Zn5In in Cmmm was studied in r²SCAN, where its C_abs/V of a small sphere in water (400–700 nm) equals 6.0 μm²/μm³ and its C_abs/V of a small sphere in water (700–1350 nm) equals 0.25 μm²/μm³. Within r²SCAN, ordered Hf1.5Zr0.5Zn in No. 123 is found to have a ⟨q_Bader⟩(Hf) of 0.57 e, a ⟨q_Bader⟩(Zr) of 0.54 e and a ⟨q_Bader⟩(Zn) of -1.13 e.